Within HSE06, the (10-10) surface of Rb<sub>2</sub>LiTiCl<sub>6</sub> in No. 164 (12.1 Å film) (remark: doubtful: the cells may differ in a second way, such as a distortion that only some of them made, so their differences needn't come from the stated change) is found to have a theoretical bandgap energy of 2.66 eV.
Within r²SCAN, Li2MnZrSe4 in P2/m (remark: not the ground state) is found to have a density of electronic states g(E) within roughly 0.4 eV on either side of the Fermi level of 0.101 states/eV per atom, a DOS spin polarization near E<sub>F</sub> of 58.57 % and a largest local magnetic moment (spin contribution) of 4.511 Bohr magnetons.
The (110) surface of Cs<sub>2</sub>SiH<sub>6</sub> in No. 225 (11.8 Å film) was studied in r²SCAN, where its surface energy per unit area equals 0.20 J m-2.
PdPtPTe<sub>3</sub> in No. 12 was studied in r²SCAN-L, where its density of electronic states g(E) within roughly 0.4 eV on either side of the Fermi level equals 0.396 states/eV per atom.
Within PET-OMAD-S (machine-learned potential), Rb<sub>2</sub>SrCr<sub>2</sub>O<sub>8</sub> in No. 166 is found to have a compression modulus of 37 GPa.
Within r²SCAN+rVV10, the point defect Ni<sub>Cr</sub> in Ca<sub>2</sub>CrTaO<sub>6</sub> in No. 12 (1 in 4) (remark: not the ground state) is found to have a total spin moment per cell of 10 Bohr magnetons and a largest local magnetic moment (spin contribution) of 2.383 Bohr magnetons.
Within LDA, the point defect Ti<sub>Co</sub><sup>×</sup> (8-fold site) in Ti<sub>2</sub>Co<sub>4</sub>Al<sub>3</sub> in No. 164 (36-atom cell) is found to have a density of electronic states g(E) within roughly 0.4 eV on either side of the Fermi level of 0.923 states/eV per atom, a total spin moment per cell of 0.041 Bohr magnetons and a largest local magnetic moment (spin contribution) of 0.012 Bohr magnetons.
The point defect Se<sub>O</sub> (site 4 of 4) in La<sub>2</sub>ZnO<sub>4</sub> in No. 2 (1 in 16) was studied in GGA-PBEsol, where its substitution energy equals 2.30 eV.
Within GGA-PBEsol, Sr2Pt4Ga3As in C222 (remark: doubtful: the cells may differ in a second way, such as a distortion that only some of them made, so their differences needn't come from the stated change) is found to have a density of electronic states g(E) within roughly 0.4 eV on either side of the Fermi level of 0.397 states/eV per atom.
A slab cut parallel to the (10-10) plane of AlSiO<sub>3</sub> (about 8 Å thick (on the ordered crystal's own axes), with Te for the outermost O) was studied in N12-SX, where its ionization potential (IP) equals 3.74 eV.
Within r²SCAN+rVV10, the (10-10) surface of La3Pt2NiIn3 in P-62m (6.6 Å film) is found to have a work function of 2.67 eV.
Within GGA-PBEsol, the point defect V<sub>Pd</sub><sup>×</sup> in MgScPdNi in No. 216 (32-atom cell, from the pure elements) is found to have a formation energy E<sub>f</sub> of 1.80 eV.